| Compound | Symmetry | System | Functional | Remark | Result |
|---|---|---|---|---|---|
| ScSbO₄ | #88 | - | HISS | - | computed band gap 5.82 eV |
| Nb4AsP3 | C2 | +1.5% biaxial strain in the (001) plane, other dimensions held | PET-OMat-S (machine-learned potential) | without LO-TO splitting | highest zone-center phonon frequency 361 cm⁻¹ |
| LaSeF | #194 | - | DFT-PBEsol | - | volume 20.5 Å³ per atom |
| Sc₂NbZn | #123 | - | PET-OMat-S (machine-learned potential) | without LO-TO splitting | highest zone-center phonon frequency 221 cm⁻¹ |
| Y2PtAg | Fm-3m | - | DFT-r2SCAN | - | lattice constant a 7.083 Å; density 8.985 g/cm³; mean distance to the nearest neighbour 3.067 Å |
| L12 NbRu3 | Pm-3m | +2% uniaxial strain along [001] | HISS | - | density of states within about 0.2 eV of the Fermi level 0.870 states/eV per atom; mean Fermi velocity 6.011 10⁵ m/s; energy relative to the unstrained cell 5.079 meV/atom; uniaxial stress, positive in tension 5.213 GPa |
| TaWCN | #25 | - | PET-OMat-S (machine-learned potential) | - | shear modulus (Hill average) 246.8 GPa; Young's modulus (Hill average) 603.2 GPa; Poisson's ratio (Hill average) 0.222; longitudinal speed of sound in a polycrystal 6.778 km/s; transverse speed of sound in a polycrystal 4.050 km/s; elastic Debye temperature 604.0 K |
| ZrTaSnSe₆ | #156 | - | r²SCAN+D3(BJ) | without LO-TO splitting | highest zone-center phonon frequency 276 cm⁻¹ |